Simulation summary

## AgInO2 (R-3m), temperature: 300, grain: 50
Boltzmann equation in PET-MAD, on a structure that the potential relaxed and DFT didn't results
share of the lattice thermal conductivity that is tunnelling between modes at 300 K by the Boltzmann equation in a learned potential: 0.81 %
share of the heat-carrying phonons' scattering that is by four-phonon collisions at 300 K by the Boltzmann equation in a learned potential: 17.2 %
free path beyond which half of the heat is carried at 300 K by the Boltzmann equation in a learned potential: 42.1 nm
lattice thermal conductivity along a at 300 K by the Boltzmann equation in a learned potential: 13.50 W/(m K)
lattice thermal conductivity along b at 300 K by the Boltzmann equation in a learned potential: 13.50 W/(m K)
lattice thermal conductivity along c at 300 K by the Boltzmann equation in a learned potential: 18.36 W/(m K)